Simulation summary

With LDA (VWN), we obtain for 2H delafossite CuYO₂ (remark: doubtful) a harmonic average of the effective mass of holes over crystal directions of 1.656 m₀.
Calculations on RhIr₂Te₈ (P1̄) with r2SCAN meta-GGA yield a V/N of 25.0 A^3/atom.
Calculations on AlInZnZr (Pmmm) with GGA-PBEsol (remark: without LO-TO splitting) yield an ω_max(Γ) of 302 cm-1.
With PBEsol+SOC, we obtain for PbNi₂Dy (Fm3̄m) a total magnetic moment per atom of 1.22 μB per atom.